crystal, symmetry, system, functional, remark, lowest optical phonon frequency at Γ (imaginary shown as negative) [1/cm]
LiO₂Cl, #63, at 3 GPa, rev-vdW-DF2, doubtful: the differences between the cells may be largely numerical noise or rounding, 37.22